Calculated properties

Calculations on WMoO$_{6}$ [#99] with PBEsol0 yield a theoretical width of the largest electronic gap close to E$_{F}$ of 1.860 eV and a theoretical ε(lowest unoccupied) − ε(highest occupied) of 1.860 eV.